Crystal  Case  Functional  Remark  Binding energy Eb of the hafnium 4f7/2 level with respect to the vacuum level of the surface without adsorbates (calibrated to one measured line) [eV]
OH-terminated m-HfO₂(1̄11) (terminal OH: 2.3 nm⁻², bridging OH: 2.3 nm⁻²)  surface Hf atom (bonded to 6 O and H; 1.6 Å below the adsorbate-free surface's top heavy atom) beside the adsorbed product of the step O-SiH2(NHtBu)* + H2O → O-SiH2(OH)* + tBuNH2 (earlier: SiH2(NHtBu)2 binds at O-H and loses NHtBu as tBuNH2), at a coverage of 0.76/nm²  PBEsol ΔSCF on r2SCAN+rVV10 geometries  its lab check passed, but had no case like this; its calibration, in a metal, may not carry over; the product may have lower forms; less sure for a transition metal in a compound  20.98